First-principles data

## RbH₂AsO₃Se in Cm
r2SCAN shifted to the HSE06 gap results
lowest photon energy with direct absorption coefficient α_dir ≥ 1 μm⁻¹: 4.21 eV
theoretical absorption onset energy minus bandgap: 0.08 eV
lowest photon energy with direct absorption coefficient α_dir ≥ 10 μm⁻¹: 6.08 eV
α_direct at λ = 589 nm: 0.00 per μm
ideal solar cell efficiency for a 0.5 μm thick absorber with direct absorption only: 0.0 %

## Mg₄RuPtSi₂ in P6̄m2
r2SCAN results
E_f: -0.54 eV atom⁻¹

## BaGdI₄ in C2/c
r2SCAN+rVV10 results
energy above the hull (EAH): 57 meV/atom
E_coh: 3.81 eV atom⁻¹
D_calc: 5.70 g/cm³
formation energy E_f calculated with spin–orbit coupling (SOC): -1.738 eV atom⁻¹

## YScPd14 in P4/mmm
r2SCAN results
avg. Bader charge (Y): 1.72 e
avg. Bader charge (Sc): 1.68 e
avg. Bader charge (Pd): -0.24 e